monoclinic Sr<sub>2</sub>CuAsO [P2<sub>1</sub>/m] | PBEsol | isotropic aggregate V<sub>S</sub> 2.703 km/s | Debye temperature from elastic constants 325.5 K
CdHgZn2S4 [I-4] | Stillinger-Weber (force field) | isotropic aggregate V<sub>S</sub> 2.308 km/s | Debye temperature from elastic constants 273.8 K